Simulation summary

RhPtAl<sub>2</sub> (110) (space group P4/mmm), 6.6 Å slab
functional: GGA-PBE
work function Φ: 4.8 eV

FePd (10-10) (space group P6<sub>3</sub>/mmc), 4.6 Å slab
functional: GGA-PBEsol
work function Φ: 4.9 eV

TaAs<sub>2</sub> (110) (space group C2/m), 12.5 Å slab
functional: GGA-PBEsol
work function Φ: 5.0 eV

LaNi<sub>2</sub>Ge<sub>2</sub> (100) (space group I4/mmm), 4.2 Å slab
functional: r²SCAN
work function Φ: 3.9 eV

Si3C2Ge (space group I-4m2), (100) surface, 9.8 Å film
functional: GGA-PBE
work function Φ: 4.5 eV

anti-ThCr2Si2-type Ce2BiO2 (space group I4/mmm), (101) surface, 3.9 Å film
functional: GGA-PBE
work function Φ: 2.6 eV

L10 NiZn (space group P4/mmm), (110) surface, 11.5 Å film
functional: PBE+D2
work function Φ: 4.5 eV

Pt2Mo-type VNi2 (space group Immm), (001) surface, 11.3 Å film
functional: r²SCAN
work function Φ: 4.9 eV

CuAu<sub>3</sub> (111) (space group Pm-3m), 9.2 Å slab
functional: GGA-PBE
work function Φ: 5.1 eV

rutile VO<sub>2</sub> (001) (space group P4<sub>2</sub>/mnm), 5.4 Å slab
functional: LDA
work function Φ: 5.3 eV
lab value: VO2 (P21/c): work function = 4.81 eV

CrSi2 (space group P6422), (0001) surface, 10.6 Å film
functional: GGA-PBEsol
remark: doubtful
work function Φ: 4.3 eV
lab value: CrSi2 (C40, P6222): work function = 3.9 eV

WRuN (100) (space group P4/nmm), 5.6 Å slab
functional: r²SCAN
work function Φ: 4.9 eV

ThCr2Si2-type BaRh<sub>2</sub>As<sub>2</sub> (101), 7.7 Å slab
functional: r²SCAN+rVV10
remark: doubtful
work function Φ: 3.8 eV

GeIn<sub>2</sub>Te<sub>4</sub> (space group R-3m), 2D sheet, 2-layer
functional: LDA
work function Φ: 5.4 eV

Li<sub>5</sub>In<sub>4</sub>, (0001) surface slab, approx. thickness: 9 Å, orientation: {111} (parent cubic basis)
functional: GGA-PBEsol
remark: doubtful
work function Φ: 2.9 eV

ordered NiGe<sub>0.5</sub>Si<sub>0.5</sub> (010) (space group Pmc2<sub>1</sub>), 5.6 Å slab
functional: GGA-PBE
work function Φ: 4.1 eV

AlCu, (110) surface slab, thickness ≈ 14 Å, Ga substituted for the outermost Al
functional: GGA-PBEsol
work function Φ: 4.6 eV

NiCo2SiGe (space group P-6m2), (11-20) surface, 5.7 Å film
functional: GGA-PBE
work function Φ: 4.9 eV

Zr (space group Fm-3m), (001) surface, 6.8 Å film
functional: LDA
work function Φ: 4.0 eV
lab value: Zr (phase not stated): work function = 4.1 eV (polycrystal, Richardson value with fitted prefactor, thermionic emission)

TiSi, (100) surface slab, thickness ≈ 10 Å, C substituted for the outermost Si
functional: vdW-DF2
work function Φ: 2.8 eV

MnFeP<sub>2</sub>Te<sub>6</sub>, 2D sheet
functional: GGA-PBE
work function Φ: 4.5 eV

LaRu2As2 (space group I4/mmm), (100) surface, 8.4 Å film
functional: GGA-PBEsol
work function Φ: 4.1 eV

ZrTa<sub>3</sub>C<sub>4</sub> (010) (space group P2<sub>1</sub>/m), 6.4 Å slab
functional: GGA-PBE
work function Φ: 4.0 eV

RuNiSi4 (space group P4/mmm), (101) surface, 9.6 Å film
functional: r²SCAN
work function Φ: 5.1 eV

Sn3H, sheet
functional: GGA-PBEsol
work function Φ: 4.5 eV

NiClI (space group R3m), 2D sheet, 2-layer
functional: revPBE
remark: doubtful
work function Φ: 4.6 eV

Co (space group Fm-3m), (111) surface, 6.1 Å film
functional: GGA-PBE
work function Φ: 5.0 eV
lab value: Co (fcc, Fm-3m): work function = 5 eV

WMo<sub>2</sub>Si<sub>6</sub> (001) (space group C222), 6.6 Å slab
functional: GGA-PBEsol
work function Φ: 4.4 eV

(10-10)-oriented hexagonal Cs1 Ta1 Te3 surface (space group P6_3/mmc), film 20.7 angstroms in thickness
functional: GGA-PBEsol
work function Φ: 3.8 eV

NiCuAl<sub>3</sub> (11-20) (space group P3m1), 4.1 Å slab
functional: GGA-PBEsol
work function Φ: 4.7 eV

ordered Zr<sub>0.5</sub>Ti<sub>0.5</sub>Si<sub>2</sub> (110) (space group F222), 6.4 Å slab
functional: r²SCAN
work function Φ: 4.0 eV

MoSi2-type FeAl2 (space group I4/mmm), (100) surface, 8.9 Å film
functional: GGA-PBEsol
remark: doubtful
work function Φ: 4.3 eV